crystal & symmetry & case & method & remark & density of states within about 0.2 eV of the Fermi energy [states/eV per atom] \\
\hline
orthorhombic intermetallic Ca$_2$In & Cmcm & at 4.5 GPa & GGA-PBEsol & doubtful: the cell's symmetry or starting geometry may have kept it from a lower structure & 0.784 \\